DFT results

[DFT (PBEsol)] monoclinic Hf2IrSi2 [C2/m], under 2 GPa pressure: DOS near EF (about ±0.2 eV) = 0.462 states/eV per atom